Calculated properties

| formula | system | theory | remark | height of S relative to the top atomic plane of the clean surface [Å] | nearest-neighbor S–Mo distance [Å] | partial charge on S from Bader analysis [e] |
|---|---|---|---|---|---|---|
| subsurface S_i in Mo(111) | 1.9 S atoms/nm², most stable site 2.15 to 4.3 Å deep | rev-vdW-DF2 | metastable, as a structure with a displaced host atom lies over 1 eV lower | -4.22 | 2.16 | -1.10 |